{"compound": "BaPd(SO4)2", "space_group": "#12", "method": "r²SCAN", "magnitude of the S quadrupole coupling constant [MHz]": 4.59, "highest S NQR frequency [MHz]": 2.41}
{"compound": "Zr2NiAs", "space_group": "#38", "method": "r²SCAN", "magnitude of the As quadrupole coupling constant [MHz]": 24.2, "highest As NQR frequency [MHz]": 13.5}
{"compound": "Rb2BePo2", "space_group": "Ibam", "method": "r²SCAN+rVV10", "magnitude of the Be quadrupole coupling constant [MHz]": 0.046, "highest Be NQR frequency [MHz]": 0.023, "Po-site V_zz [×10²¹ V/m²]": -39.0, "quadrupole asymmetry parameter for polonium": 0.20}
{"compound": "C11H12Cl4CuN2", "space_group": "#15", "method": "r²SCAN+rVV10", "magnitude of the Cu quadrupole coupling constant [MHz]": 75.0, "highest Cu NQR frequency [MHz]": 37.5}
{"compound": "Cs2RbSb2Cl9", "space_group": "#164", "method": "r²SCAN+rVV10", "magnitude of the Rb quadrupole coupling constant [MHz]": 0.298, "highest Rb NQR frequency [MHz]": 0.149, "Sb-site V_zz [×10²¹ V/m²]": -4.89, "quadrupole asymmetry parameter for antimony": 0.00, "magnitude of the Sb quadrupole coupling constant [MHz]": 64.2, "highest Sb NQR frequency [MHz]": 19.3}
{"compound": "NaCaCeBr6", "space_group": "P-31c", "method": "r²SCAN+U", "magnitude of the Ca quadrupole coupling constant [MHz]": 0.284, "highest Ca NQR frequency [MHz]": 0.061, "Br-site V_zz [×10²¹ V/m²]": -9.34, "quadrupole asymmetry parameter for bromine": 0.38, "magnitude of the Br quadrupole coupling constant [MHz]": 69.8, "highest Br NQR frequency [MHz]": 35.7}
{"compound": "Sr6CdHf(BO3)6", "space_group": "R-3", "method": "r²SCAN", "magnitude of the B quadrupole coupling constant [MHz]": 2.63, "highest B NQR frequency [MHz]": 1.34}
{"compound": "C5H9NO6P2S", "space_group": "P-1", "method": "r²SCAN+rVV10", "magnitude of the S quadrupole coupling constant [MHz]": 26.7, "highest S NQR frequency [MHz]": 13.5}
{"compound": "Zn2InAs2", "space_group": "#164", "method": "r²SCAN", "magnitude of the In quadrupole coupling constant [MHz]": 8.05, "highest In NQR frequency [MHz]": 1.34, "As-site V_zz [×10²¹ V/m²]": 4.18, "quadrupole asymmetry parameter for arsenic": 0.00, "magnitude of the As quadrupole coupling constant [MHz]": 31.5, "highest As NQR frequency [MHz]": 15.7}
{"compound": "BaSrRhP", "space_group": "#38", "method": "r²SCAN+rVV10", "magnitude of the Sr quadrupole coupling constant [MHz]": 37.7, "highest Sr NQR frequency [MHz]": 6.11, "Rh-site V_zz [×10²¹ V/m²]": -22.5, "quadrupole asymmetry parameter for rhodium": 0.09, "P-site V_zz [×10²¹ V/m²]": -1.99, "quadrupole asymmetry parameter for phosphorus": 0.06}
{"compound": "RbK2PaI8", "space_group": "#10", "method": "r²SCAN+rVV10", "magnitude of the K quadrupole coupling constant [MHz]": 1.93, "highest K NQR frequency [MHz]": 0.972}
{"compound": "CsLiHgCl4", "space_group": "P21/m", "method": "r²SCAN+rVV10", "magnitude of the Li quadrupole coupling constant [MHz]": 0.051, "highest Li NQR frequency [MHz]": 0.026}